formula  system  theory  remark  Sb IAO charge (ground state) [e]
SiO2-on-silicon system with (001) substrate orientation  added Sb atom (bonded to 3 Si at 2.57 to 2.63 Å; 0.3 Å into the Si from the interface) at a Si dangling bond (backed by three Si, a model of the Pb1 centre) with Sb in place of the Si (charge 0; 0.3 Å into the Si from the interface) in a stack  HSE06 hybrid DFT  one small model of the interface  0.00